At the SevenNet-l3i5 (machine-learned potential) level, monoclinic Hf3ZrC2 (Pm, #6) (-1% axial strain in the [010] direction) shows an E_strain of 0.982 meV per atom and a σ (uniaxial, tension positive) of -1.837 GPa.

According to SevenNet-0 (machine-learned potential), orthorhombic Sc3Pt2Ga (Immm, #71) ((010) biaxial strain, ε = +1%) has an E_strain of 1.291 meV per atom and a mean in-plane stress σ∥ (positive = tensile) of 1.048 GPa.

At the PET-OMAD-S (machine-learned potential) level, cubic CoIr3 (Pm-3m, #221) ((001) biaxial strain, ε = -2.4%) shows an E_strain of 33.50 meV per atom and a mean in-plane stress σ∥ (positive = tensile) of -17.64 GPa.

According to PET-MAD-S 1.6 (machine-learned potential), hexagonal Ta4SnC2Se (P-6m2, #187) (under uniaxial strain of +3% in the [1-100] direction, other dimensions fixed) has an E_strain of 10.08 meV per atom and a σ (uniaxial, tension positive) of 6.869 GPa.